At the r²SCAN level, the ScTi3In3 (10-10) surface [P63/m] (14.2 Å thin film) shows an average distance from each atom to its closest neighbor of 2.809 Å, a film thickness (nucleus to nucleus) of 13.54 Å and a minimum atomic pair distance r_min of 2.698 Å.

According to r²SCAN, CaZnPtGe2 [I-4m2] has an a-axis lattice constant of 4.184 Å, a c lattice constant of 10.61 Å, a volumetric mass density of 7.973 g/cm^3, an average distance from each atom to its closest neighbor of 2.641 Å and a minimum atomic pair distance r_min of 2.473 Å.

At the r²SCAN level, the point defect Pd_Pt in TiNb2Pt [P42/mmc] (1 of 8 replaced) shows an a-axis lattice constant of 5.131 Å, a c lattice constant of 5.122 Å, a ⟨dNN⟩ (dopant site, 12-fold coordination) of 2.875 Å and a volumetric strain based on volume per atom of 0.059 %.

According to HISS, the TlCrOsO6 (11-20) surface [P312] (5.1 Å thin film) has a VBM depth below vacuum of 7.92 eV.

At the r2SCAN+rVV10 level, the Ti5CN4 (001) surface [I4/mmm] (10.6 Å thin film) shows a DOS near EF (about ±0.2 eV) of 0.509 states/eV per atom.

According to HSE, a neutral Pd vacancy (11-fold site) in Pd5AuAs [P4/mmm] (28-atom cell) has a DOS near EF (about ±0.4 eV) of 0.366 states/eV per atom.

At the HSE level, Au3Ag2In [P2/m] (remark: doubtful: it includes the strain energy of another functional's geometry) shows a ΔHf of -0.10 eV per atom.

At the DFT-LDA level, a sheet of Sn5Ge3O8 [Pmm2] (2 layers) shows a computed smallest valence-to-conduction band gap at the same k-point of 0.563 eV.

According to DFT-LDA, the IrCo2Al (110) surface [P4/mmm] (3.7 Å thin film) has a DOS near EF (about ±0.2 eV) of 1.630 states/eV per atom, a spin polarisation of the electronic states near the Fermi level of -46.65 % and a maximum spin magnetic moment on a single atom of 1.159 Bohr magnetons.

According to AM05, the point defect Hf_Ta (site 1 of 2) in Ta4Mo3 [R-3m] (1 of 16 replaced) has a DOS near EF (about ±0.4 eV) of 0.831 states/eV per atom.

At the HSE level, a neutral Ba vacancy in Ba2CN2Br2 [C2/m] (28-atom cell) shows a computed maximum gap around the Fermi energy of 3.984 eV, a computed occupied-unoccupied gap of 0.581 eV, a total magnetic moment per cell of 2 Bohr magnetons and a maximum spin magnetic moment on a single atom of 0.411 Bohr magnetons.

According to CHGNet 0.3.0 (machine-learned potential), the CoTeO3 (001) surface [Pnma] (10.5 Å thin film) (remark: not the ground state) has a γ_surf of 0.29 J m-2.

According to GGA-PBEsol, Ti6C2O [P42/mnm] has a volume of 12.5 Å3/atom.

At the r²SCAN level, the YScPd4Sn2 (11-20) surface [R-3m] (9.3 Å thin film) shows a work function of 3.72 eV.

At the r²SCAN level, the point defect Fe_Ga (site 2 of 3) in In3Ga3AlAs7 [Cm] (1 of 9 replaced) shows a ΔE_sub of 1.54 eV.

At the r²SCAN level, the point defect Hf_Zr in Zr2MoFe3 [R-3m] (1 of 12 replaced) shows an a-axis lattice constant of 5.089 Å, a c lattice constant of 12.56 Å, a ⟨dNN⟩ (dopant site, 16-fold coordination) of 3.017 Å and a volumetric strain based on volume per atom of -0.197 %.

According to GGA-PBEsol, the Cs5AuAs2 (11-20) surface [R-3m] (12.3 Å thin film) has a VBM depth below vacuum of 1.91 eV.

According to DFT-LDA, the fluorite-type PtSn2 (311) surface (5.8 Å thin film) has a DOS near EF (about ±0.2 eV) of 0.438 states/eV per atom.

At the HSE03 level, Bi5Se8 [F-43m] (remark: doubtful: the average over energy may be far from the value at the Fermi level itself, and can even change the other way) shows a DOS near EF (about ±0.4 eV) of 0.251 states/eV per atom.

At the OFR2 level, Li10Ga2SeS7 [P-1] (middle dopant pair) (remark: doubtful: it includes the strain energy of another functional's geometry) shows a binding energy Eb of the defect pair (negative for attraction) of -0.013 eV.

At the HSE level, the point defect Sn_Si in Cu2ZnSiSe2Te2 [Fmm2] (1 of 4 replaced) shows a computed maximum gap around the Fermi energy of 0.797 eV and a computed occupied-unoccupied gap of 0.797 eV.

At the TM level, PtZnIn [F-43m] shows a computed energy gap of 0.00 eV.

At the PET-MAD-S 1.6+D3(BJ) (machine-learned potential) level, Mg2Ta4Se3S5 [Pm] shows an aggregate shear-wave velocity VS of 2.716 km/s and a ΘD (elastic) of 336.9 K.

According to DFT-LDA, ordered PbSi1.5Ge2.5 [Imm2] (remark: doubtful: it includes the strain energy of another functional's geometry) has a PbSi4–PbGe4 mixing energy (Imm2 endmembers as reference) of -1.710 meV atom⁻¹.

At the r²SCAN level, Ca4Ag2AuBi [R-3m] (remark: doubtful: the cell and its end members may not have kept one structure) shows a Ca4Ag3Bi–Ca4Au3Bi mixing energy (R-3m endmembers as reference) of -0.331 meV atom⁻¹.

According to BEEF-vdW, the Nb4VRu (101) surface [P4/mmm] (9.0 Å thin film) has a DOS near EF (about ±0.2 eV) of 0.962 states/eV per atom.

According to HSE, the point defect Bi_In (site 2 of 2) in super-Cmcm InSb (1 of 12 replaced) has a DOS near EF (about ±0.4 eV) of 0.312 states/eV per atom.

According to r²SCAN, a neutral Hf-on-Pt antisite in Hf2Pt2AlSb [Fdd2] (24-atom cell, from the pure elements) has a defect formation enthalpy ΔHf of 7.09 eV.

According to r2SCAN+SOC, the neutral point defect B_i in Cu9Zn2Ge [P4/mmm] (48-atom supercell) has a DOS near EF (about ±0.4 eV) of 0.251 states/eV per atom.

At the GGA-PBEsol level, BaAu2SnSe2S2 [C2] shows an electron effective mass of 0.39 m0.

According to r²SCAN, the (11-20) surface of Hg3ZnTe4 [R3m] (9.1 Å film) has an average distance from each atom to its closest neighbor of 2.712 Å, a film thickness (nucleus to nucleus) of 7.606 Å and a minimum atomic pair distance r_min of 2.599 Å.

At the r2SCAN+SOC level, ordered W0.5Mo0.5 [Fd-3m] shows a volume of 15.8 Å3/atom.